monoclinic HfO$_{2}$, complex of a carbon dopant on an oxygen site and a fluorine dopant on an oxygen site, charge +2, spin 1/2, on the O site with 3 Hf at a mean 2.08 Å and the O site with 3 Hf at a mean 2.08 Å, about C1 symmetry, nucleus: O with 4 Hf at 2.09 to 2.23 Å, 2.68 Å from the atom with the most spin; r2SCAN on HSE06 geometries (remark: in a test radical the isotropic part was over 25% off the all-electron value); ¹⁷O isotropic hyperfine coupling constant: -6.89 MHz; b(¹⁷O) in A∥ = a + 2b: -2.33 MHz
quartz (SiO$_{2}$) (P3$_{2}$21), complex of a zirconium dopant on a silicon site and the oxygen self-interstitial, charge +2, spin 1, about C1 symmetry, nucleus: O with 2 Si at 1.62 Å, 2.85 Å from the atom with the most spin; DFT-HSE06; ¹⁷O isotropic hyperfine coupling constant: -2.16 MHz; b(¹⁷O) in A∥ = a + 2b: -1.10 MHz; ¹⁷O nuclear quadrupole coupling e²Qq/h: -5.34 MHz; EFG asymmetry (V$_{xx}$ − V$_{yy}$)/V$_{zz}$: 0.30; Voronoi spin population of the atom: 0.009 electrons; s contribution to the site's PAW-sphere spin magnetisation: 0.001 electrons